a-InGaZnO4 model prepared by cooling at 270 K/ps, Ga atom (bonded to 4 O at 1.82 to 1.92 Å), quenched sample no. 5, free of defects by HSE06 on r²SCAN geometries (remark: such values missed their lab check; a learned potential made the glass) -> ⁷¹Ga quadrupole coupling constant (C_Q) 17.1 MHz